Computed values

Task: estimate the r2SCAN+SOC result for hexagonal CaLaRh4In2(11-20) (P-6m2) (11.3 Å thick layer).
Answer: N(E) within ~0.2 eV of E_F 0.682 states/eV per atom